BaGa2Te4 (P4/nbm) / r²SCAN+rVV10 / electron DOS mass mde: 0.24 m_e / conduction band effective density of states Nc at 300 K: 3e+18 cm^-3 / gap to the next-higher conduction band: 1.99 eV / hole eff. mass: 0.74 m_e / mdh*: 1.8 m_e / valence band effective density of states Nv at 300 K: 5.9e+19 cm^-3
C9H10AsNO4 (#2) / r²SCAN+rVV10 / electron DOS mass mde: 5.0 m_e / conduction band effective density of states Nc at 300 K: 2.8e+20 cm^-3 / gap to the next-higher conduction band: 0.09 eV / hole eff. mass: 17 m_e / mdh*: 14 m_e / valence band effective density of states Nv at 300 K: 1.4e+21 cm^-3
K2Co2PdO6 (#12) / r²SCAN+U / electron DOS mass mde: 7.2 m_e / conduction band effective density of states Nc at 300 K: 4.9e+20 cm^-3 / gap to the next-higher conduction band: 0.02 eV / hole eff. mass: 3.6 m_e / mdh*: 11 m_e / valence band effective density of states Nv at 300 K: 8.9e+20 cm^-3
BaCo2F6 (#162) / r²SCAN+U / electron DOS mass mde: 27 m_e / conduction band effective density of states Nc at 300 K: 3.5e+21 cm^-3 / energy separation to the next conduction band of the same spin: 0.00 eV / opposite-spin CB edge relative to the overall CB minimum: 0.34 eV / hole eff. mass: 30 m_e / mdh*: 15 m_e